formula  space group  case  theory  remark  E_rel (reference: R3 ordering, 71% unlike pairs) [meV per atom]
LiBi2NbO6  R3, No. 146  67% unlike-species pairs, R3 ordering  PET-MAD-S 1.6 (machine-learned potential)  doubtful: a label or description may not fit the structure that was computed  65.31
AcCd2BiO6  R3, No. 146  50% unlike-species pairs, R3 ordering  MACE-MPA-0 (machine-learned potential)  -  8.151
SrLa2SnO6  R3, No. 146  40% unlike-species pairs, R3 ordering  r2SCAN  doubtful: a label or description may not fit the structure that was computed  7.207